Simulation summary

[HSE06] zincblende GaAs (F4̄3m, cubic), S–Ga complex (SAs–GaAs), charge 0, spin 1/2, about C1 symmetry, nucleus: As with 4 Ga at 2.45 to 2.51 Å, 3.95 Å from the atom with the most spin (remark: sensitive to the k-mesh; the sign means little, as η is near 1): quadrupole coupling eQVzz/h of ⁷⁵As = -12.9 MHz, field-gradient asymmetry η = 0.90